Formula	Space group	System	Method	Remark	Result
InAlO3	Pnma	-	HSE06	-	atomic volume 9.7 Å³ per atom
titanium tin arsenide TiSn2As4	R-3m	-	r²SCAN+rVV10	-	net spin moment 0.00 μB per atom
Th2SbON	I-4m2	-	r²SCAN+rVV10	-	formation enthalpy -2.50 eV per atom
LiBaCuGeSe4	I-4	-	r²SCAN+rVV10	-	atomic volume 24.9 Å³ per atom
RbAg(NO3)F	Pnn2	-	r2SCAN	-	bulk modulus 27 GPa
VPd2 intermetallic	C2/c	-	r2SCAN	-	shear modulus G 63 GPa; elastic modulus 169 GPa
CuIn2Si2N5	C2	-	r2SCAN	-	formation enthalpy -0.53 eV per atom
tantalum vanadium oxide Ta2VO7	C2/c	-	r²SCAN+U+rVV10	-	mass density 7.84 g cm⁻³; decomposition energy (negative if stable) 33 meV/atom
chromium uranium oxide Cr2UO6	P-31m	-	r2SCAN	-	spin-spiral energy gain over the lowest collinear state 0.0 meV per magnetic atom; twist rate of the spin spiral 0 ° per nm; canting angle from collinear alignment of the spin spiral's closest spins that rotate relative to each other 0.00 °
gold hafnium titanium oxide AuHfTiO5	Cmm2	-	r²SCAN+U	-	formation enthalpy -2.69 eV per atom
chalcopyrite MgSiAs2	-	-	diffusion Monte Carlo on cohesion (with LDA's fixed nodes)	-	diffusion Monte Carlo cohesive energy 3.42 eV per atom
NaTlTa2O6	Pnma	-	r²SCANh	-	formation enthalpy -2.64 eV per atom
iron platinum boride Fe3PtB2	Amm2	-	r²SCAN+rVV10	-	largest local moment 2.99 μ_B; magnetization 0.00 T; magnitude of the spin polarization at the Fermi level 0.00 %; energy gain of the FM state over the most stable alternative spin configuration -28 meV per magnetic atom
BaTi(BO3)2	R-3	-	r²SCAN+rVV10	-	mass density 4.22 g cm⁻³; decomposition energy (negative if stable) 12 meV/atom; cohesive energy per atom 6.78 eV per atom
rubidium titanium telluride Rb6Ti7Te14	R-3	double counting: fixed, bands: r2scan, kelvin: 600	r²SCAN+DMFT at 600 K with a fixed double counting	-	magnetic-ion character at the poorer band edge in DMFT, set to 0 if gapless or if a wide band determines the gap 0.00 %
GeV2S5	R-3m	-	r²SCAN+rVV10	the magnetic order is undecided	net spin moment 0.50 μB per atom
Be2AlPN4	I-4	-	r2SCAN	-	net spin moment 0.00 μB per atom
yttrium aluminum selenide YAl3Se6	P-1	-	r²SCAN+rVV10	-	atomic volume 25.2 Å³ per atom
YVCo3 intermetallic	Pmmn	-	r2SCAN	the magnetic order is undecided	largest local moment 1.81 μ_B; magnetization 0.63 T; magnitude of the spin polarization at the Fermi level 14 %
copper molybdenum sulfide CuMoS2	P21/c	-	r²SCAN+rVV10	-	atomic volume 16.3 Å³ per atom
LaCr3 intermetallic	R-3m	-	r2SCAN	-	formation enthalpy 0.07 eV per atom
calcium silver copper chloride CaAgCuCl4	Cm	-	r2SCAN	-	calculated smallest direct band-gap energy Eg,dir 2.12 eV
nickel hafnium oxide Ni2HfO4	P-4m2	-	r²SCAN+U	-	atomic volume 11.2 Å³ per atom
gold tantalum selenide Au3TaSe4	P-43m	(3 1 1) slab	r²SCAN+rVV10	may be polar	specific surface energy 0.55 J/m²